Calculated properties

Within PBEsol, Mn2HgGe in Pmmm (remark: doubtful: it includes the strain energy of another functional's geometry) is found to have a formation energy of 0.2 eV/atom.

K2Ge2Se5 in C2/c, monoclinic was studied in PBE (remark: doubtful: it includes the strain energy of another functional's geometry), where its formation energy equals -0.6 eV/atom.